| Crystal | Space group | Theory | Rubidium 4p occupation number per atom | VBM-referenced center of mass of the occupied Rb 4p partial DOS [eV] | Mercury 5d occupation number per atom | VBM-referenced center of mass of the occupied Hg 5d partial DOS [eV] | Uranium 6d occupation number per atom | Uranium 5f occupation number per atom |
|---|---|---|---|---|---|---|---|---|
| Rb2Hg2UBr6 | C2/m, monoclinic | r²SCAN+rVV10 | 6.0 | -10.78 | 10 | -4.88 | 2.2 | 2.9 |